Calculated properties

1. otherwise H-covered Si(110), reaction SiH3* + H* → SiH2* + H2(g) (elimination from an adsorbed fragment; the group's H leaves with the other site's H) at two bonded surface atoms (Ge-SiH3 and Ge-H), 1.25 nm² cell: r2SCAN+rVV10 (remark: not checked against measurements; may be too high, as the path was followed without spin; the path's product lies well above the lowest) reverse barrier (from the adsorbed products) 0.34 eV
2. bare bixbyite In2O3(111), reaction Hf(NMe2)4 → Hf(NMe2)3* + NMe2* (dissociative adsorption), 1.78 nm² cell: rev-vdW-DF2//r2SCAN+rVV10 (remark: r2SCAN+rVV10 missed its lab check on barriers; a higher saddle may lie on the way; charge probably enters the slab's conduction band, so it's sensitive to the k-mesh and method; the saddle covers only a later part of the step) reverse barrier 0.95 eV
3. otherwise H-terminated 4H-SiC(0001) with bilayer steps, reaction BH2* → BH* + H* (decomposition of an adsorbed fragment; the group's H moves to a surface C atom that is two bonds from its site) at two neighbouring atoms of a step's edge (C-BH2 and bare C), 2.62 nm² cell: HSE06-D3(BJ)//r2SCAN+rVV10 (remark: r2SCAN+rVV10 missed its lab check on barriers; other bonds change too) reverse barrier 1.51 eV
4. a Ge dangling bond (backed by two Si and one Ge) near the interface of SiO2 on relaxed Si0.75Ge0.25(001), 0.9 Å into the Si0.75Ge0.25 from interface 1, total charge +1, reaction: Ge-H + H on an anion → bare Ge + H2: HISS (remark: one path at one site in one model; the same calculation in HSE06 missed its lab check) reverse barrier 0.47 eV
5. N(Si)2 dangling-bond defect near the Si(001)/Si<sub>2</sub>N<sub>2</sub>O interface, 0.9 Å into the amorphous Si2N2O from interface 1, total charge +1, reaction: N-H + H in a bond of the channel → bare N + H2: DFT-HSE06 (remark: one path at one site in one model; the atom ends bonded to another, not bare; a route with other bond changes is lower; an end point may not be fully relaxed; more than one step, with one saddle converged; not checked against measurements) reverse barrier 1.11 eV
6. α-cristobalite SiO<sub>2</sub>(101) surface with a coverage of 4.9 F/nm², etch step (*O)2SiF2 + ClF3(g) → (*O)SiF3 + *OClF2 (ClF3 breaking the Si-O back bond; once the site has reacted with 1 HF), 1.63 nm² cell: r2SCAN+rVV10 (remark: this method missed its lab check on barriers; a lower path may exist; other bonds change too) reverse barrier 0.80 eV
7. Si dangling bond backed by two O and one Si near the SiO<sub>2</sub>/Si(001) interface (model 2), 0.9 Å into the amorphous SiO2 from interface 1, total charge 0, reaction: Si-H + H2O → Si-OH + H2: DFT-r2SCAN (remark: one path at one site in one model; the products have a lower arrangement; not checked against measurements) reverse barrier 1.42 eV, reaction energy (final less initial state) 0.05 eV
8. regular O site near the interface between amorphous In<sub>2</sub>O<sub>3</sub> and amorphous HfO<sub>2</sub> on top of it, 2.6 Å into the amorphous In2O3 from interface 2, total charge +1, reaction: O-H → H on another O, sought towards the channel's middle: DFT-HSE06 (remark: one path at one site in one model; an end point may not be fully relaxed; may include a change elsewhere in the stack; the end differs between HSE06 and r2SCAN; not checked against measurements) reverse barrier 0.70 eV, reaction energy (final less initial state) -0.61 eV